Computed values

gaseous Mo(CO)4(OH2)⁺, doublet, cation of: aquatetracarbonylmolybdenum
functional: ωB97X-D3(BJ)
zero-point vibrational energy: 1.586 eV

gaseous MoCp(allyl)⁺, quartet, cation of: (allyl)(cyclopentadienyl)molybdenum
functional: ωB97X-D3(BJ)
remark: a ground state's spin is unsure
zero-point vibrational energy: 4.222 eV

gaseous Nb(NtBu)H2⁺, triplet, rearranged, cation of: (tert-butylimido)dihydridoniobium
functional: ωB97X-D3(BJ)
remark: a ground state's spin is unsure
zero-point vibrational energy: 3.929 eV

gaseous MoO(Me-amd), name: (N,N'-dimethylacetamidinato)oxomolybdenum
functional: ωB97X-D3(BJ)
zero-point vibrational energy: 3.674 eV

gaseous B(SH)2⁺, singlet, cation of: bis(sulfanyl)boron
functional: ωB97X-D3(BJ)
zero-point vibrational energy: 0.606 eV
min. harmonic vib. freq.: 274 cm^-1
highest harmonic vibrational frequency: 2666 cm^-1

gaseous TaI3⁺, doublet, cation of: tantalum triiodide
functional: ωB97X-D3(BJ)
zero-point vibrational energy: 0.056 eV

gaseous GeMe(OMe)3⁻, doublet, anion of: trimethoxy(methyl)germane
functional: ωB97X-D3(BJ)
remark: the ion is at best metastable
zero-point vibrational energy: 4.344 eV

gaseous AlMe2(NHMe)⁺, doublet, cation of: dimethyl(methylamido)aluminium
functional: ωB97X-D3(BJ)
zero-point vibrational energy: 3.384 eV

gaseous TaCl(NMe2)⁻, triplet, anion of: chloro(dimethylamido)tantalum
functional: ωB97X-D3(BJ)
remark: a ground state's spin is unsure
zero-point vibrational energy: 2.226 eV

gaseous IrCl3Br, name: bromotrichloroiridium
functional: ωB97X-D3(BJ)
remark: a ground state's spin is unsure
zero-point vibrational energy: 0.128 eV
min. harmonic vib. freq.: 42 cm^-1
highest harmonic vibrational frequency: 412 cm^-1

gaseous SiCpF3⁻, doublet, anion of: (cyclopentadienyl)trifluorosilane
functional: ωB97X-D3(BJ)
remark: the ion is at best metastable
zero-point vibrational energy: 2.464 eV

gaseous RuH2F⁻, triplet, anion of: fluorodihydridoruthenium
functional: ωB97X-D3(BJ)
zero-point vibrational energy: 0.344 eV

gaseous YCl3(AsH3), name: (arsine)trichloroyttrium
functional: ωB97X-D3(BJ)
zero-point vibrational energy: 0.763 eV
min. harmonic vib. freq.: 26 cm^-1
highest harmonic vibrational frequency: 2360 cm^-1

gaseous TaHCl3⁺, singlet, cation of: trichlorohydridotantalum
functional: ωB97X-D3(BJ)
zero-point vibrational energy: 0.311 eV
min. harmonic vib. freq.: 92 cm^-1
highest harmonic vibrational frequency: 2053 cm^-1

gaseous MgF(NH2)⁺, doublet, cation of: amidofluoromagnesium
functional: ωB97X-D3(BJ)
zero-point vibrational energy: 0.695 eV
min. harmonic vib. freq.: 79 cm^-1
highest harmonic vibrational frequency: 3513 cm^-1

gaseous SiH(CF3)⁻, doublet, anion of: hydrido(trifluoromethyl)silicon
functional: ωB97X-D3(BJ)
zero-point vibrational energy: 0.535 eV
min. harmonic vib. freq.: 192 cm^-1
highest harmonic vibrational frequency: 1965 cm^-1

gaseous Hf(NMe2)3(NEtMe)⁻, doublet, anion of: tris(dimethylamido)(ethylmethylamido)hafnium
functional: ωB97X-D3(BJ)
remark: the ion is at best metastable
zero-point vibrational energy: 9.589 eV

gaseous Ru(allyl)I(CO)3⁺, doublet, cation of: (allyl)tricarbonyliodoruthenium
functional: ωB97X-D3(BJ)
zero-point vibrational energy: 2.703 eV

gaseous GeClI⁺, doublet, cation of: chloroiodogermylene
functional: ωB97X-D3(BJ)
zero-point vibrational energy: 0.053 eV

gaseous TiF4(OMe2)⁺, doublet, in loosely held pieces, cation of: (dimethyl ether)tetrafluorotitanium
functional: ωB97X-D3(BJ)
zero-point vibrational energy: 2.371 eV

gaseous NH2F⁻, doublet, in loosely held pieces, anion of: fluoroamine
functional: ωB97X-D3(BJ)
zero-point vibrational energy: 0.566 eV

gaseous TaCl3(NH2)⁺, singlet, cation of: amidotrichlorotantalum
functional: ωB97X-D3(BJ)
zero-point vibrational energy: 0.795 eV
min. harmonic vib. freq.: 51 cm^-1
highest harmonic vibrational frequency: 3596 cm^-1

gaseous IrO2(OH)⁻, doublet, anion of: hydroxodioxoiridium
functional: ωB97X-D3(BJ)
zero-point vibrational energy: 0.529 eV
min. harmonic vib. freq.: 209 cm^-1
highest harmonic vibrational frequency: 3822 cm^-1

gaseous hfac⁻, singlet, anion of: the neutral radical of the hexafluoroacetylacetonato ligand
functional: ωB97X-D3(BJ)
zero-point vibrational energy: 1.758 eV

gaseous MgCp(SMe), name: (cyclopentadienyl)(methanethiolato)magnesium
functional: ωB97X-D3(BJ)
zero-point vibrational energy: 3.367 eV

gaseous CH2SiH3, name: silylmethyl radical
functional: ωB97X-D3(BJ)
zero-point vibrational energy: 1.291 eV
min. harmonic vib. freq.: 58 cm^-1
highest harmonic vibrational frequency: 3252 cm^-1

gaseous InMe2(NC4H8)⁻, doublet, anion of: dimethyl(pyrrolidino)indium
functional: ωB97X-D3(BJ)
zero-point vibrational energy: 5.092 eV

gaseous ReO3Br, name: bromotrioxorhenium
functional: ωB97X-D3(BJ)
zero-point vibrational energy: 0.303 eV
min. harmonic vib. freq.: 177 cm^-1
highest harmonic vibrational frequency: 1102 cm^-1

gaseous AlEt2Cl⁺, doublet, cation of: chlorodiethylaluminium
functional: ωB97X-D3(BJ)
zero-point vibrational energy: 3.528 eV

gaseous LaCl2⁺, singlet, cation of: lanthanum dichloride
functional: ωB97X-D3(BJ)
zero-point vibrational energy: 0.055 eV

gaseous Ni(CO)2(OH2)⁺, doublet, cation of: aquadicarbonylnickel
functional: ωB97X-D3(BJ)
zero-point vibrational energy: 1.084 eV
min. harmonic vib. freq.: 42 cm^-1
highest harmonic vibrational frequency: 3892 cm^-1

gaseous Ti(vinyl)(OMe)3, name: trimethoxo(vinyl)titanium
functional: ωB97X-D3(BJ)
zero-point vibrational energy: 4.557 eV